DFT results

According to DD-r2SCANH, Ca3BN3 [P4/mmm] has a calculated E_g of 1.9 eV.
At the r2SCAN+rVV10 level, Hf2Ba3K2O5ClF5 [P4/nmm] shows a conduction-band density of states effective mass of 0.92 m_0, a valence-band DOS effective mass of 2.10 m_0, a smallest splitting between the lowest and next conduction bands near the conduction band minimum of 0.00 eV, an electron effective mass in the lightest direction of 0.37 m_0, a magnitude of the exchange splitting of the conduction band edge of 0.00 eV and an interband spacing to the next-higher band at the electron band edge of 0.00 eV.
At the DFT (r2SCAN) level, the (100) surface of Ga2Al5IrO12 (gallium aluminum iridium oxide) [P-1] shows a surface formation energy of 0.9 J/m2.
According to DFT (r2SCAN), CoSe [R3m] has a density of 7.22 g/cm³, a decomposition energy ΔE_d (compound minus competing phases) of 135 meV atom⁻¹, an E_coh of 3.79 eV per atom and a N(E_F) of 0.73 per eV per atom. Experiment gives CoSe (P63/mmc) a cohesive energy of 721 kJ/mol, or 3.74 eV per atom (heats of formation). Experiment gives CoSe (hexagonal, P63/mmc) a density of 7.65 g/cm³ (298 K).
According to DFT (r2SCAN), the Sc-Zr-In compound Sc3Zr3In2 [R-3m] has a cell volume per atom of 23 Å³ per atom.
At the DFT (r2SCAN) level, ordered Cd0.2Zn0.8Se [I-4] shows a ΔH_f of -0.8 eV per atom.
At the DFT (r2SCAN) level, Sc3CO2 [C2/m] shows a cell volume per atom of 12 Å³ per atom.
At the DFT (r2SCAN) level, the (10-11) surface of LiCu2NbS4 (lithium copper niobium sulfide) [P31] (another termination) (remark: may be polar) shows a surface formation energy of 0.4 J/m2.
According to DFT (r2SCAN), Y4GaTe3 (yttrium gallium telluride) [P63/mmc] has a cell volume per atom of 29 Å³ per atom.
According to r2SCAN+rVV10, CaCO3·H2O [Cmcm] has a density of 2.38 g/cm³, a decomposition energy ΔE_d (compound minus competing phases) of 59 meV atom⁻¹ and an E_coh of 5.14 eV per atom.
According to DFT (r2SCAN), the (0001) surface of TaTi2C2As2 [P-3m1] has a workfunction of 5.5 eV.
According to DFT (r2SCAN), Tb3H5Se2 [P63/mmc] has a B_0 of 89 GPa.
At the r2SCAN+rVV10 level, La3GeN [Cmcm] shows a cell volume per atom of 27 Å³ per atom.
At the r2SCANh level, cubic Mg3N2 shows a magnetization M of 0.0 μB/atom.
According to hybrid DFT (HSE06), Y3AuO6 (yttrium gold oxide) [P-1] has a calculated E_g of 3.6 eV.
According to DFT (r2SCAN), Y3ScAl4O12 (yttrium scandium aluminum oxide) [Pm] has a ΔH_f of -3.6 eV per atom.
According to DFT (r2SCAN), H3O5LiS [Pna21] has a density of 2.05 g/cm³, a decomposition energy ΔE_d (compound minus competing phases) of 10 meV atom⁻¹ and an E_coh of 4.03 eV per atom.
According to r2SCAN+rVV10, the (0001) surface of LiCdZnTe3 (lithium cadmium zinc telluride) [P-3m1] has a workfunction of 6.3 eV.
According to r2SCAN+rVV10, BaTa18Mo16As4 (barium tantalum molybdenum arsenide) [P4/mmm] has an elastic shear modulus of 68 GPa and a modulus of elasticity in tension of 181 GPa.
According to DFT (LDA), the (110) surface of cubic NiP2 (ISPIN = 1) has a surface formation energy of 1.9 J/m2.
According to hybrid DFT (HSE06), Ti3Y2O7S2 [Cmc21] has a calculated E_g (with SOC) of 1.96 eV and a decomposition energy ΔE_d (compound minus competing phases) of 43 meV atom⁻¹.
According to derived from HSE06, and from the study of doping limits (r2SCAN, against HSE06's band edges), ordered MgIn0.25Ga1.75Te4 [P-4] has a width of the Fermi-level window between the doping limits of 0.76 eV.
At the DFT (r2SCAN) level, CsSc8Te10 [Pmm2] shows a cell volume per atom of 31 Å³ per atom.
At the DFT-PBEsol level, ScMoGe (scandium molybdenum germanide) [Pnma] shows a room-temperature resistivity of 32 μΩ-cm.
According to DFT (r2SCAN), the (0001) surface of Nb10Ge7 (niobium germanide) [P-31m] has a surface formation energy of 1.8 J/m2.
According to DFT (r2SCAN), the (111) surface of cubic SrF2 [Fm-3m] has a surface formation energy of 0.4 J/m2. When the (111) surface of SrF2 (Fm-3m) is measured, the surface energy is 0.356 J/m² (single crystal, (111) face, cleavage).
According to hybrid DFT (HSE06), BeSn(BO3)2 [R-3] has a calculated E_g of 5.8 eV.
According to DFT (r2SCAN), MgSc2Se4 [P21/c] has a cell volume per atom of 23 Å³ per atom.
At the DFT (r2SCAN) level, GaAl5O9 (gallium aluminum oxide) [P3c1] shows a density of 4.44 g/cm³, a decomposition energy ΔE_d (compound minus competing phases) of 9 meV atom⁻¹ and an E_coh of 6.19 eV per atom.
According to DFT (r2SCAN), the Ir-Cu compound Ir2Cu3 [R-3m] has a ΔH_f of 0.1 eV per atom.
At the DFT (r2SCAN) level, LuScAs2 [I41/amd] shows a magnetization M of 0.0 μB/atom.
At the r2SCAN+rVV10 level, ordered Cs0.5K0.5C4 [P-3m1] shows a density of 2.12 g/cm³, a decomposition energy ΔE_d (compound minus competing phases) of 24 meV atom⁻¹, an E_coh of 6.39 eV per atom and a N(E_F) of 0.31 per eV per atom.